First-principles data

gallium rhodium oxide (GaRhO$_{3}$) in Cmc2$_{1}$ / r2SCAN+rVV10 / energy above the convex hull 97 meV/atom / crystal binding energy relative to isolated atoms 4.94 eV atom⁻¹ / ρ 6.86 g/cm^3
Ba2Ni(BO3)2 in C2/m / r2SCAN+U / energy above the convex hull 5 meV/atom / ρ 5.50 g/cm^3